| Compound | Symmetry | Case | Theory | Result |
|---|---|---|---|---|
| tetragonal Ge2Hf2Pd | P4/mbm | In_Ge center, sublattice concentration 1/12 | PBEsol | D(E) averaged from about 0.4 eV below to about 0.4 eV above E_F 0.428 states/eV per atom |
| tetragonal NbTi2Zn | P4/mmm | - | HSE12s | D(E) averaged from about 0.4 eV below to about 0.4 eV above E_F 0.749 states/eV per atom |
| hexagonal SnTi2 | P63/mmc | Hf_Ti center (14-fold site), sublattice concentration 1/24 | vdW-DF-C09 | D(E) averaged from about 0.4 eV below to about 0.4 eV above E_F 0.911 states/eV per atom |
| hexagonal GaLa3 | P63/mmc | - | HSE06 | D(E) averaged from about 0.4 eV below to about 0.4 eV above E_F 0.844 states/eV per atom |
| hexagonal Al2Cu3Ti | P63/mmc | In_Al center, sublattice concentration 1/12 | r2SCAN | D(E) averaged from about 0.4 eV below to about 0.4 eV above E_F 0.445 states/eV per atom |
| Hf3Co2NiSi3 | P3m1 | - | r2SCAN | D(E) averaged from about 0.4 eV below to about 0.4 eV above E_F 0.402 states/eV per atom |
| trigonal CuSbSn | P3m1 | V_Sb[0] center, 27 atoms per supercell | HSE06 | D(E) averaged from about 0.4 eV below to about 0.4 eV above E_F 0.325 states/eV per atom |
| tetragonal iron thioindate (FeIn2S4) | I-42m | S_i[0] center, 35 atoms per supercell | PBEsol | D(E) averaged from about 0.4 eV below to about 0.4 eV above E_F 0.369 states/eV per atom; spin polarization around the Fermi energy -89.76 %; total magnetic moment per cell 18.01 Bohr magnetons; largest atomic spin magnetic moment 3.061 Bohr magnetons |